Relaxed structures from a DFT study of these cases:
- a 2-atom Ni cluster on bare RuO2(110)
- a single Ni adatom on bare RuO2(110)
- a 3-atom Ni cluster on bare RuO2(110)
- a 4-atom Ni cluster on bare RuO2(110)
- a 5-atom Ni cluster on bare RuO2(110)
- a 6-atom Ni cluster on bare RuO2(110)

They can include metastable forms and reference structures, such as a clean host or a free molecule. Learned potentials proposed many of the starting structures, and made any amorphous part.

A slab (Ni5O72Ru36, net moment 2.6 μB), relaxed in RPBE with the first 36 atoms held:
113
Lattice="11.253 0 0 -4.1649 10.4539 0 0 0 27.3" pbc="T T F"
O 0 0 2
O 8.684 1.742 2
O 6.114 3.484 2
O 3.544 5.227 2
O 0.975 6.969 2
O -1.595 8.711 2
O 2.367 0.725 3.229
Ru 4.342 0.871 3.229
Ru 9.968 0.871 3.229
O 6.316 1.017 3.229
O -0.202 2.467 3.229
Ru 1.772 2.613 3.229
Ru 7.399 2.613 3.229
O 3.747 2.759 3.229
O 8.481 4.21 3.229
Ru -0.797 4.356 3.229
Ru 4.829 4.356 3.229
O 1.177 4.502 3.229
O 5.912 5.952 3.229
Ru 2.259 6.098 3.229
Ru 7.886 6.098 3.229
O -1.393 6.244 3.229
O 3.342 7.694 3.229
Ru -0.31 7.84 3.229
Ru 5.316 7.84 3.229
O 7.291 7.986 3.229
O 0.772 9.437 3.229
Ru -2.88 9.582 3.229
Ru 2.747 9.582 3.229
O 4.721 9.728 3.229
O 0 0 4.457
O 8.684 1.742 4.457
O 6.114 3.484 4.457
O 3.544 5.227 4.457
O 0.975 6.969 4.457
O -1.595 8.711 4.457
O 4.339 0.887 5.146
O 1.777 2.629 5.146
O -0.785 4.366 5.146
O 7.902 6.101 5.146
O 5.326 7.844 5.145
O 2.747 9.593 5.145
Ru 5.628 0.001 6.387
O 1.973 0.149 6.424
Ru 3.056 1.754 6.394
O -0.592 1.892 6.422
Ru 0.492 3.491 6.396
O 8.092 3.63 6.425
Ru -2.071 5.23 6.394
O 5.521 5.37 6.431
Ru 6.602 6.971 6.387
O 2.952 7.119 6.43
Ru 4.034 8.715 6.391
O 0.377 8.858 6.431
O 5.119 10.316 6.448
Ru 0.003 0.008 6.465
O 6.719 1.605 6.451
Ru 8.69 1.748 6.466
O 4.15 3.354 6.467
Ru 6.123 3.489 6.477
O 1.579 5.095 6.461
Ru 3.55 5.239 6.48
O -0.989 6.839 6.467
Ru 0.984 6.979 6.48
O 7.688 8.578 6.451
Ru -1.594 8.722 6.477
O 4.328 0.871 7.646
O 7.892 6.085 7.646
O 5.321 7.82 7.644
O 2.726 9.58 7.644
O 1.762 2.621 7.673
O -0.786 4.349 7.673
O 0.048 0.06 8.428
O 8.722 1.808 8.43
O 6.158 3.528 8.452
O 3.579 5.277 8.457
O 1.008 7.021 8.456
O -1.571 8.769 8.453
Ru 4.332 0.947 9.548
Ru 7.96 6.117 9.548
O 4.755 9.777 9.458
O 6.29 1.072 9.635
Ru 1.762 2.673 9.573
Ru -0.738 4.368 9.573
Ru 5.388 7.914 9.611
O 7.352 7.982 9.636
Ru 2.789 9.677 9.61
Ru 9.987 0.896 9.734
O 3.723 2.799 9.67
O -1.347 6.237 9.67
O 2.373 0.812 9.803
Ru 7.438 2.63 9.768
O 8.559 4.247 9.802
Ru 4.838 4.369 9.754
O 1.214 4.557 9.778
O 6.003 5.991 9.813
Ru 2.293 6.148 9.795
O 3.386 7.76 9.75
Ru -0.301 7.854 9.754
O 0.775 9.536 9.813
Ru -2.88 9.626 9.769
O -0.184 2.494 9.857
O 6.125 3.479 10.858
O -1.605 8.72 10.857
O 8.577 1.557 11.068
O 3.684 5.338 11.096
O 1.026 7.141 11.097
O 6.957 10.285 11.072
Ni 5.154 6.438 11.674
Ni 3.645 8.142 11.718
Ni 1.504 8.914 11.674
Ni 7.874 0.041 11.896
Ni 5.808 9.07 11.897

A slab (Ni5O72Ru36, net moment 3.1 μB), relaxed in r2SCAN+rVV10 with the first 36 atoms held:
113
Lattice="11.253 0 0 -4.1649 10.4539 0 0 0 27.3" pbc="T T F"
O 0 0 2
O 8.684 1.742 2
O 6.114 3.484 2
O 3.544 5.227 2
O 0.975 6.969 2
O -1.595 8.711 2
O 2.367 0.725 3.229
Ru 4.342 0.871 3.229
Ru 9.968 0.871 3.229
O 6.316 1.017 3.229
O -0.202 2.467 3.229
Ru 1.772 2.613 3.229
Ru 7.399 2.613 3.229
O 3.747 2.759 3.229
O 8.481 4.21 3.229
Ru -0.797 4.356 3.229
Ru 4.829 4.356 3.229
O 1.177 4.502 3.229
O 5.912 5.952 3.229
Ru 2.259 6.098 3.229
Ru 7.886 6.098 3.229
O -1.393 6.244 3.229
O 3.342 7.694 3.229
Ru -0.31 7.84 3.229
Ru 5.316 7.84 3.229
O 7.291 7.986 3.229
O 0.772 9.437 3.229
Ru -2.88 9.582 3.229
Ru 2.747 9.582 3.229
O 4.721 9.728 3.229
O 0 0 4.457
O 8.684 1.742 4.457
O 6.114 3.484 4.457
O 3.544 5.227 4.457
O 0.975 6.969 4.457
O -1.595 8.711 4.457
O 4.337 0.874 5.102
O 1.777 2.61 5.102
O -0.786 4.348 5.097
O 7.891 6.095 5.095
O 5.312 7.843 5.095
O 2.735 9.59 5.097
Ru 5.621 0.004 6.328
Ru 3.057 1.742 6.332
Ru 0.493 3.48 6.328
Ru -2.08 5.225 6.319
Ru 6.601 6.969 6.317
Ru 4.029 8.713 6.319
Ru 0 -0.001 6.418
O 1.975 0.147 6.384
O 6.71 1.595 6.386
Ru 8.684 1.742 6.428
O -0.596 1.889 6.386
O 4.139 3.337 6.384
Ru 6.114 3.485 6.418
O 8.089 3.629 6.382
O 1.569 5.081 6.387
Ru 3.545 5.227 6.418
O 5.519 5.372 6.373
O -0.998 6.823 6.382
Ru 0.975 6.969 6.428
O 2.947 7.115 6.382
O 7.684 8.566 6.373
Ru -1.595 8.711 6.418
O 0.381 8.857 6.386
O 5.113 10.309 6.382
O 7.899 6.089 7.523
O 5.303 7.849 7.523
O 4.335 0.875 7.589
O 1.779 2.609 7.589
O -0.787 4.348 7.562
O 2.736 9.59 7.561
O 0.001 0.024 8.34
O 6.114 3.46 8.34
O 3.522 5.217 8.34
O -1.573 8.721 8.34
O 8.683 1.742 8.374
O 0.975 6.969 8.374
Ru 4.322 0.884 9.442
Ru 1.792 2.6 9.442
Ru -0.758 4.329 9.415
O 5.923 5.969 9.364
Ru 7.905 6.085 9.448
Ru 5.297 7.853 9.448
O 7.279 7.969 9.364
Ru 2.707 9.609 9.415
O 8.534 4.211 9.583
Ru 4.846 4.381 9.585
O -1.375 6.194 9.583
O 3.324 7.744 9.583
Ru -2.897 9.557 9.585
O 4.668 9.727 9.583
O 2.359 0.713 9.716
Ru 9.958 0.846 9.66
O 6.274 1.037 9.671
O -0.16 2.447 9.67
Ru 7.409 2.638 9.661
O 3.755 2.771 9.716
O 1.212 4.47 9.67
Ru 2.279 6.117 9.66
Ru -0.329 7.821 9.661
O 0.738 9.468 9.67
O 8.683 1.742 10.759
O 0.975 6.969 10.759
O 6.272 3.751 10.889
O 3.733 5.472 10.889
O -1.784 8.466 10.889
O 6.931 10.187 10.889
Ni 6.886 5.32 11.674
Ni 4.964 6.623 11.674
Ni 8.239 7.314 11.674
Ni 6.316 8.618 11.674
Ni 6.601 6.969 13.228

A slab (Ni5O72Ru36, net moment 0.1 μB), relaxed in RPBE with the first 36 atoms held:
113
Lattice="11.253 0 0 -4.1649 10.4539 0 0 0 27.3" pbc="T T F"
O 0 0 2
O 8.684 1.742 2
O 6.114 3.484 2
O 3.544 5.227 2
O 0.975 6.969 2
O -1.595 8.711 2
O 2.367 0.725 3.229
Ru 4.342 0.871 3.229
Ru 9.968 0.871 3.229
O 6.316 1.017 3.229
O -0.202 2.467 3.229
Ru 1.772 2.613 3.229
Ru 7.399 2.613 3.229
O 3.747 2.759 3.229
O 8.481 4.21 3.229
Ru -0.797 4.356 3.229
Ru 4.829 4.356 3.229
O 1.177 4.502 3.229
O 5.912 5.952 3.229
Ru 2.259 6.098 3.229
Ru 7.886 6.098 3.229
O -1.393 6.244 3.229
O 3.342 7.694 3.229
Ru -0.31 7.84 3.229
Ru 5.316 7.84 3.229
O 7.291 7.986 3.229
O 0.772 9.437 3.229
Ru -2.88 9.582 3.229
Ru 2.747 9.582 3.229
O 4.721 9.728 3.229
O 0 0 4.457
O 8.684 1.742 4.457
O 6.114 3.484 4.457
O 3.544 5.227 4.457
O 0.975 6.969 4.457
O -1.595 8.711 4.457
O 4.336 0.875 5.148
O 1.778 2.609 5.148
O -0.784 4.347 5.145
O 7.892 6.094 5.144
O 5.311 7.844 5.144
O 2.734 9.591 5.144
Ru 5.617 0.006 6.394
O 1.971 0.14 6.445
O 6.713 1.603 6.447
Ru 3.057 1.742 6.403
O -0.599 1.881 6.447
O 4.143 3.344 6.445
Ru 0.497 3.478 6.394
O 8.086 3.624 6.441
O 1.575 5.087 6.448
Ru -2.077 5.223 6.385
O 5.517 5.37 6.436
O -0.995 6.828 6.441
Ru 6.601 6.969 6.386
O 2.944 7.11 6.442
O 7.685 8.568 6.436
Ru 4.026 8.715 6.385
O 0.375 8.851 6.447
O 5.116 10.314 6.442
Ru 8.684 1.742 6.485
Ru 6.116 3.486 6.469
Ru 3.545 5.228 6.469
Ru 0.975 6.969 6.485
Ru -1.595 8.709 6.469
Ru 7.087 10.452 6.469
O -0.784 4.347 7.647
O 7.905 6.085 7.628
O 5.297 7.853 7.628
O 2.733 9.591 7.647
O 4.33 0.879 7.684
O 1.784 2.605 7.684
O 11.245 0.016 8.434
O 6.123 3.468 8.433
O 3.526 5.229 8.434
O -1.577 8.709 8.433
O 8.683 1.742 8.462
O 0.975 6.969 8.462
Ru -0.754 4.327 9.544
O 5.925 5.972 9.515
O 7.278 7.966 9.515
Ru 2.704 9.612 9.544
Ru 4.303 0.897 9.586
Ru 1.811 2.587 9.586
Ru 7.897 6.09 9.596
Ru 5.305 7.848 9.596
O 8.544 4.218 9.704
Ru 4.853 4.389 9.736
O -1.378 6.182 9.704
O 3.327 7.756 9.704
Ru -2.902 9.548 9.736
O 4.658 9.72 9.704
O 2.347 0.695 9.839
Ru 9.97 0.836 9.781
O 6.263 1.027 9.778
O -0.149 2.457 9.777
Ru 7.396 2.648 9.782
O 3.767 2.789 9.839
O 1.206 4.456 9.777
Ru 2.292 6.109 9.781
Ru -0.344 7.829 9.782
O 0.743 9.482 9.777
O 8.683 1.742 10.839
O 0.974 6.969 10.839
O 6.279 3.747 11.076
O 3.728 5.477 11.073
O -1.778 8.461 11.075
O 6.924 10.191 11.073
Ni 6.888 5.303 11.923
Ni 4.947 6.619 11.922
Ni 8.255 7.319 11.923
Ni 6.314 8.635 11.922
Ni 6.6 6.969 13.551

A slab (Ni6O72Ru36, net moment 7.5 μB), relaxed in PBEsol with the first 36 atoms held:
114
Lattice="11.253 0 0 -4.1649 10.4539 0 0 0 27.3" pbc="T T F"
O 0 0 2
O 8.684 1.742 2
O 6.114 3.484 2
O 3.544 5.227 2
O 0.975 6.969 2
O -1.595 8.711 2
O 2.367 0.725 3.229
Ru 4.342 0.871 3.229
Ru 9.968 0.871 3.229
O 6.316 1.017 3.229
O -0.202 2.467 3.229
Ru 1.772 2.613 3.229
Ru 7.399 2.613 3.229
O 3.747 2.759 3.229
O 8.481 4.21 3.229
Ru -0.797 4.356 3.229
Ru 4.829 4.356 3.229
O 1.177 4.502 3.229
O 5.912 5.952 3.229
Ru 2.259 6.098 3.229
Ru 7.886 6.098 3.229
O -1.393 6.244 3.229
O 3.342 7.694 3.229
Ru -0.31 7.84 3.229
Ru 5.316 7.84 3.229
O 7.291 7.986 3.229
O 0.772 9.437 3.229
Ru -2.88 9.582 3.229
Ru 2.747 9.582 3.229
O 4.721 9.728 3.229
O 0 0 4.457
O 8.684 1.742 4.457
O 6.114 3.484 4.457
O 3.544 5.227 4.457
O 0.975 6.969 4.457
O -1.595 8.711 4.457
O 4.333 0.877 5.105
O 1.758 2.623 5.104
O -0.797 4.356 5.11
O 7.901 6.088 5.104
O 5.325 7.834 5.105
O 2.747 9.582 5.107
Ru 5.626 0 6.307
Ru 3.049 1.748 6.305
Ru 0.481 3.489 6.321
Ru -2.076 5.223 6.321
Ru 6.61 6.964 6.305
Ru 4.032 8.711 6.307
O 1.968 0.137 6.381
O 6.714 1.603 6.375
Ru 8.681 1.739 6.386
O -0.599 1.877 6.377
O 4.145 3.347 6.381
Ru 6.113 3.484 6.409
O 8.08 3.623 6.376
O 1.579 5.088 6.377
Ru 3.545 5.227 6.409
O 5.513 5.364 6.381
O -0.996 6.834 6.376
Ru 0.977 6.972 6.386
O 2.945 7.108 6.373
O 7.69 8.574 6.382
Ru -1.595 8.713 6.409
O 0.375 8.851 6.375
O 5.119 10.315 6.373
Ru -4.165 10.452 6.409
O 4.324 0.883 7.505
O 1.76 2.621 7.535
O 7.898 6.09 7.535
O 5.335 7.828 7.505
O 2.747 9.582 7.525
O -0.797 4.356 7.563
O 8.706 1.775 8.301
O 0.952 6.936 8.301
O 6.104 3.491 8.356
O 3.554 5.22 8.356
O -1.605 8.718 8.357
O -4.154 10.447 8.357
Ru 4.251 0.933 9.41
Ru 1.726 2.645 9.402
Ru -0.797 4.356 9.445
Ru 7.933 6.066 9.402
Ru 5.408 7.778 9.41
O 6.268 1.02 9.457
O 3.39 7.692 9.458
O 0.752 9.48 9.459
Ru 2.747 9.583 9.457
O 4.741 9.685 9.459
O 2.309 0.789 9.578
Ru 9.958 0.903 9.569
O -0.221 2.489 9.614
Ru 7.433 2.615 9.569
O 3.666 2.79 9.577
O 8.508 4.2 9.614
Ru 4.829 4.356 9.623
O 1.151 4.511 9.613
O 5.993 5.921 9.578
Ru 2.225 6.096 9.569
O -1.374 6.223 9.614
Ru -0.299 7.808 9.57
O 7.35 7.922 9.579
Ru -2.88 9.583 9.624
O 8.528 1.513 10.843
O 6.008 3.27 10.798
O 3.651 5.441 10.798
O 1.131 7.199 10.843
O -1.434 8.89 10.798
O 6.928 10.275 10.798
Ni 5.683 1.461 11.322
Ni 3.975 7.25 11.321
Ni 5.361 9.307 11.32
Ni 0.131 9.858 11.321
Ni 7.564 0.099 11.607
Ni 2.094 8.613 11.608

A slab (Ni6O72Ru36, net moment 2.7 μB), relaxed in PBEsol with the first 36 atoms held:
114
Lattice="11.253 0 0 -4.1649 10.4539 0 0 0 27.3" pbc="T T F"
O 0 0 2
O 8.684 1.742 2
O 6.114 3.484 2
O 3.544 5.227 2
O 0.975 6.969 2
O -1.595 8.711 2
O 2.367 0.725 3.229
Ru 4.342 0.871 3.229
Ru 9.968 0.871 3.229
O 6.316 1.017 3.229
O -0.202 2.467 3.229
Ru 1.772 2.613 3.229
Ru 7.399 2.613 3.229
O 3.747 2.759 3.229
O 8.481 4.21 3.229
Ru -0.797 4.356 3.229
Ru 4.829 4.356 3.229
O 1.177 4.502 3.229
O 5.912 5.952 3.229
Ru 2.259 6.098 3.229
Ru 7.886 6.098 3.229
O -1.393 6.244 3.229
O 3.342 7.694 3.229
Ru -0.31 7.84 3.229
Ru 5.316 7.84 3.229
O 7.291 7.986 3.229
O 0.772 9.437 3.229
Ru -2.88 9.582 3.229
Ru 2.747 9.582 3.229
O 4.721 9.728 3.229
O 0 0 4.457
O 8.684 1.742 4.457
O 6.114 3.484 4.457
O 3.544 5.227 4.457
O 0.975 6.969 4.457
O -1.595 8.711 4.457
O 4.339 0.869 5.112
O 1.786 2.598 5.106
O -0.784 4.34 5.101
O 7.884 6.094 5.1
O 5.3 7.846 5.103
O 2.729 9.594 5.107
Ru 5.618 0.005 6.327
Ru 3.062 1.735 6.325
Ru 0.497 3.473 6.309
Ru -2.076 5.222 6.293
Ru 6.592 6.971 6.296
Ru 4.023 8.718 6.308
O 1.964 0.135 6.384
O 6.715 1.604 6.38
Ru 8.684 1.739 6.413
O -0.601 1.875 6.389
O 4.14 3.347 6.372
Ru 6.112 3.486 6.396
O 8.082 3.621 6.377
O 1.572 5.088 6.374
Ru 3.539 5.227 6.397
O 5.51 5.365 6.369
O -0.993 6.828 6.359
Ru 0.974 6.969 6.409
O 2.941 7.109 6.375
O 7.684 8.572 6.364
Ru -1.6 8.706 6.383
O 0.372 8.847 6.381
O 5.119 10.316 6.376
Ru 7.085 10.451 6.418
O 1.78 2.597 7.543
O -0.781 4.334 7.505
O 7.9 6.105 7.482
O 5.3 7.873 7.511
O 2.735 9.59 7.537
O 4.341 0.872 7.573
O 6.08 3.426 8.319
O 3.508 5.217 8.328
O -1.589 8.73 8.297
O 8.687 1.703 8.363
O 0.969 6.95 8.355
O 7.064 10.437 8.376
O 5.904 5.949 9.249
Ru 1.822 2.548 9.411
O 8.513 4.188 9.426
Ru -0.721 4.263 9.413
Ru 7.879 6.075 9.388
O -1.38 6.184 9.43
Ru 5.231 7.815 9.442
O 7.244 7.948 9.45
Ru 2.701 9.584 9.403
Ru 4.325 0.875 9.454
O 3.275 7.72 9.547
Ru 9.948 0.837 9.649
O 6.284 0.997 9.629
O -0.131 2.413 9.586
Ru 7.364 2.588 9.576
O 1.221 4.403 9.579
Ru 4.831 4.372 9.558
Ru 2.246 6.067 9.605
Ru -0.343 7.864 9.564
Ru -2.865 9.536 9.591
O 0.747 9.455 9.602
O 4.635 9.709 9.62
O 2.378 0.676 9.66
O 3.765 2.757 9.652
O 8.786 1.994 10.812
O 6.25 3.734 10.805
O 3.715 5.451 10.827
O 0.824 6.799 10.776
O 6.961 10.16 10.808
O -1.774 8.419 10.877
Ni 8.93 3.929 11.293
Ni -0.681 5.787 11.304
Ni 6.665 8.305 11.344
Ni 6.894 5.349 11.511
Ni 4.936 6.619 11.547
Ni -2.666 6.938 11.604

A slab (Ni6O72Ru36, net moment 2 μB), relaxed in PBEsol with the first 36 atoms held:
114
Lattice="11.253 0 0 -4.1649 10.4539 0 0 0 27.3" pbc="T T F"
O 0 0 2
O 8.684 1.742 2
O 6.114 3.484 2
O 3.544 5.227 2
O 0.975 6.969 2
O -1.595 8.711 2
O 2.367 0.725 3.229
Ru 4.342 0.871 3.229
Ru 9.968 0.871 3.229
O 6.316 1.017 3.229
O -0.202 2.467 3.229
Ru 1.772 2.613 3.229
Ru 7.399 2.613 3.229
O 3.747 2.759 3.229
O 8.481 4.21 3.229
Ru -0.797 4.356 3.229
Ru 4.829 4.356 3.229
O 1.177 4.502 3.229
O 5.912 5.952 3.229
Ru 2.259 6.098 3.229
Ru 7.886 6.098 3.229
O -1.393 6.244 3.229
O 3.342 7.694 3.229
Ru -0.31 7.84 3.229
Ru 5.316 7.84 3.229
O 7.291 7.986 3.229
O 0.772 9.437 3.229
Ru -2.88 9.582 3.229
Ru 2.747 9.582 3.229
O 4.721 9.728 3.229
O 0 0 4.457
O 8.684 1.742 4.457
O 6.114 3.484 4.457
O 3.544 5.227 4.457
O 0.975 6.969 4.457
O -1.595 8.711 4.457
O 4.335 0.885 5.101
O 1.758 2.63 5.105
O -0.797 4.369 5.112
O 7.901 6.104 5.112
O 5.345 7.847 5.109
O 2.761 9.585 5.103
Ru 5.627 0.005 6.294
Ru 3.051 1.751 6.299
Ru 0.481 3.497 6.321
Ru -2.076 5.235 6.327
Ru 6.615 6.974 6.324
Ru 4.049 8.711 6.306
Ru 0.008 0.006 6.403
O 1.976 0.141 6.368
O 6.716 1.611 6.375
Ru 8.682 1.753 6.396
O -0.599 1.886 6.374
O 4.146 3.352 6.372
Ru 6.113 3.495 6.385
O 8.083 3.635 6.36
O 1.587 5.095 6.389
Ru 3.556 5.233 6.405
O 5.519 5.375 6.36
O -0.984 6.839 6.396
Ru 0.989 6.976 6.391
O 2.957 7.11 6.358
O 7.698 8.581 6.4
Ru -1.584 8.717 6.416
O 0.382 8.854 6.362
O 5.123 10.327 6.393
O 4.317 0.876 7.498
O 1.764 2.625 7.523
O 5.322 7.817 7.543
O 2.747 9.562 7.486
O -0.804 4.361 7.563
O 7.897 6.098 7.556
O 0.048 0.028 8.339
O 8.727 1.838 8.325
O 6.116 3.553 8.306
O 3.588 5.259 8.348
O 1.02 6.98 8.315
O -1.565 8.741 8.366
O 6.313 1.056 9.268
Ru 4.325 0.952 9.416
Ru 1.762 2.668 9.389
Ru -0.805 4.399 9.442
Ru 7.941 6.111 9.425
Ru 5.384 7.811 9.449
Ru 2.775 9.66 9.389
O 4.761 9.73 9.412
Ru 10.013 0.952 9.535
O 3.709 2.789 9.507
O 0.81 9.513 9.452
O 2.353 0.816 9.594
O -0.185 2.539 9.596
Ru 7.362 2.654 9.562
Ru 4.859 4.347 9.631
O 1.151 4.529 9.563
Ru 2.277 6.11 9.61
O -1.349 6.272 9.621
Ru -0.238 7.841 9.587
O 3.401 7.75 9.639
O 7.354 7.966 9.567
Ru -2.85 9.616 9.626
O 8.487 4.238 9.666
O 5.988 5.973 9.666
O 3.562 5.23 10.663
O 8.56 1.608 10.754
O -1.402 8.921 10.784
O 6.969 10.326 10.808
O 5.932 3.182 10.895
O 1.201 7.195 10.871
Ni 5.29 9.541 11.241
Ni 0.172 9.828 11.322
Ni 7.488 0.35 11.543
Ni 2.476 8.521 11.454
Ni 5.446 1.552 11.6
Ni 1.693 10.133 12.954

A slab (Ni6O72Ru36, net moment 1.4 μB), relaxed in PBEsol with the first 36 atoms held:
114
Lattice="11.253 0 0 -4.1649 10.4539 0 0 0 27.3" pbc="T T F"
O 0 0 2
O 8.684 1.742 2
O 6.114 3.484 2
O 3.544 5.227 2
O 0.975 6.969 2
O -1.595 8.711 2
O 2.367 0.725 3.229
Ru 4.342 0.871 3.229
Ru 9.968 0.871 3.229
O 6.316 1.017 3.229
O -0.202 2.467 3.229
Ru 1.772 2.613 3.229
Ru 7.399 2.613 3.229
O 3.747 2.759 3.229
O 8.481 4.21 3.229
Ru -0.797 4.356 3.229
Ru 4.829 4.356 3.229
O 1.177 4.502 3.229
O 5.912 5.952 3.229
Ru 2.259 6.098 3.229
Ru 7.886 6.098 3.229
O -1.393 6.244 3.229
O 3.342 7.694 3.229
Ru -0.31 7.84 3.229
Ru 5.316 7.84 3.229
O 7.291 7.986 3.229
O 0.772 9.437 3.229
Ru -2.88 9.582 3.229
Ru 2.747 9.582 3.229
O 4.721 9.728 3.229
O 0 0 4.457
O 8.684 1.742 4.457
O 6.114 3.484 4.457
O 3.544 5.227 4.457
O 0.975 6.969 4.457
O -1.595 8.711 4.457
O 4.362 0.861 5.107
O 1.792 2.599 5.1
O -0.797 4.356 5.095
O 7.866 6.112 5.1
O 5.296 7.85 5.107
O 2.747 9.582 5.111
Ru 3.071 1.737 6.308
Ru 0.497 3.473 6.283
Ru 9.162 5.238 6.283
Ru 6.587 6.974 6.308
Ru 4.022 8.715 6.325
Ru 1.471 10.45 6.325
O 1.97 0.139 6.375
O 6.715 1.609 6.383
Ru 8.687 1.747 6.391
O -0.597 1.877 6.359
O 4.149 3.348 6.388
Ru 6.113 3.487 6.426
O 8.081 3.626 6.37
O 1.577 5.085 6.37
Ru 3.546 5.224 6.426
O 5.51 5.363 6.387
O -0.997 6.834 6.358
Ru 0.972 6.964 6.391
O 2.943 7.103 6.383
O 7.688 8.572 6.375
Ru -1.595 8.714 6.408
O 0.373 8.85 6.376
O 5.12 10.315 6.376
Ru -4.164 10.451 6.407
O -0.797 4.356 7.449
O 4.357 0.868 7.539
O 1.812 2.611 7.509
O 7.846 6.1 7.509
O 5.301 7.843 7.539
O 2.747 9.583 7.573
O 8.649 1.71 8.3
O 1.009 7.001 8.3
O -1.606 8.729 8.342
O -4.154 10.436 8.342
O 6.093 3.489 8.381
O 3.565 5.222 8.381
O -0.197 2.474 9.248
O -1.398 6.237 9.248
Ru -0.797 4.356 9.344
Ru 4.385 0.844 9.406
Ru 1.801 2.547 9.44
O 8.483 4.249 9.431
O 1.175 4.463 9.431
Ru 7.857 6.164 9.44
Ru 5.274 7.867 9.406
Ru 2.747 9.582 9.452
O 2.44 0.698 9.556
Ru 9.961 0.903 9.557
O 6.336 1.004 9.646
Ru 7.428 2.593 9.593
O 3.775 2.692 9.618
O 5.884 6.019 9.618
Ru 2.231 6.118 9.593
O 3.322 7.707 9.646
Ru -0.303 7.808 9.557
O 7.219 8.013 9.556
O 0.787 9.421 9.632
Ru -2.88 9.582 9.601
O 4.707 9.744 9.632
Ru 4.829 4.356 9.668
O 0.134 0.248 10.784
O 6.352 3.697 10.808
O 3.307 5.014 10.809
O -1.728 8.463 10.784
O 8.905 2.002 10.851
O 0.753 6.71 10.852
Ni 1.573 4.118 11.318
Ni 8.086 4.594 11.318
Ni 0.728 1.825 11.506
Ni -1.111 3.244 11.53
Ni -0.483 5.467 11.531
Ni -2.321 6.886 11.505

A slab (Ni6O72Ru36, net moment 9 μB), relaxed in PBEsol with the first 36 atoms held:
114
Lattice="11.253 0 0 -4.1649 10.4539 0 0 0 27.3" pbc="T T F"
O 0 0 2
O 8.684 1.742 2
O 6.114 3.484 2
O 3.544 5.227 2
O 0.975 6.969 2
O -1.595 8.711 2
O 2.367 0.725 3.229
Ru 4.342 0.871 3.229
Ru 9.968 0.871 3.229
O 6.316 1.017 3.229
O -0.202 2.467 3.229
Ru 1.772 2.613 3.229
Ru 7.399 2.613 3.229
O 3.747 2.759 3.229
O 8.481 4.21 3.229
Ru -0.797 4.356 3.229
Ru 4.829 4.356 3.229
O 1.177 4.502 3.229
O 5.912 5.952 3.229
Ru 2.259 6.098 3.229
Ru 7.886 6.098 3.229
O -1.393 6.244 3.229
O 3.342 7.694 3.229
Ru -0.31 7.84 3.229
Ru 5.316 7.84 3.229
O 7.291 7.986 3.229
O 0.772 9.437 3.229
Ru -2.88 9.582 3.229
Ru 2.747 9.582 3.229
O 4.721 9.728 3.229
O 0 0 4.457
O 8.684 1.742 4.457
O 6.114 3.484 4.457
O 3.544 5.227 4.457
O 0.975 6.969 4.457
O -1.595 8.711 4.457
O 4.332 0.877 5.103
O 1.757 2.624 5.103
O -0.797 4.356 5.108
O 7.902 6.088 5.103
O 5.326 7.834 5.103
O 2.747 9.583 5.106
Ru 5.627 0 6.304
Ru 3.049 1.748 6.301
Ru 0.481 3.489 6.318
Ru -2.076 5.223 6.318
Ru 6.61 6.963 6.301
Ru 4.032 8.711 6.304
Ru 0 -0.001 6.414
O 1.968 0.136 6.381
O 6.713 1.603 6.37
Ru 8.681 1.738 6.386
O -0.599 1.878 6.374
O 4.146 3.348 6.38
Ru 6.114 3.484 6.414
O 8.08 3.622 6.374
O 1.578 5.089 6.374
Ru 3.544 5.227 6.414
O 5.512 5.363 6.38
O -0.995 6.834 6.374
Ru 0.978 6.974 6.386
O 2.945 7.108 6.371
O 7.69 8.575 6.381
Ru -1.594 8.712 6.414
O 0.374 8.851 6.37
O 5.119 10.314 6.371
O 4.323 0.884 7.501
O 1.76 2.622 7.529
O 7.898 6.09 7.529
O 5.336 7.828 7.501
O 2.747 9.583 7.525
O -0.797 4.356 7.558
O 8.706 1.775 8.293
O 0.952 6.936 8.293
O 6.103 3.49 8.36
O 3.555 5.222 8.361
O -1.604 8.72 8.361
O -4.156 10.445 8.361
Ru 4.25 0.934 9.404
Ru 1.726 2.645 9.397
Ru -0.797 4.356 9.442
Ru 7.933 6.066 9.397
Ru 5.409 7.777 9.405
O 6.267 1.021 9.458
O 3.391 7.69 9.458
O 0.75 9.481 9.459
Ru 2.747 9.583 9.457
O 4.743 9.684 9.459
O 2.309 0.79 9.571
Ru 9.954 0.91 9.57
O -0.22 2.49 9.605
Ru 7.441 2.614 9.57
O 3.665 2.79 9.57
O 8.509 4.202 9.605
Ru 4.829 4.356 9.626
O 1.149 4.51 9.605
O 5.994 5.921 9.57
Ru 2.218 6.097 9.57
O -1.375 6.221 9.605
Ru -0.295 7.801 9.57
O 7.35 7.921 9.571
Ru -2.88 9.583 9.626
O 6.012 3.268 10.79
O 3.646 5.444 10.79
O -1.431 8.887 10.79
O 6.924 10.278 10.79
O 8.525 1.509 10.851
O 1.133 7.203 10.851
Ni 5.687 1.456 11.313
Ni 3.971 7.255 11.313
Ni 5.358 9.308 11.312
Ni 0.135 9.857 11.313
Ni 7.562 0.092 11.609
Ni 2.096 8.619 11.609
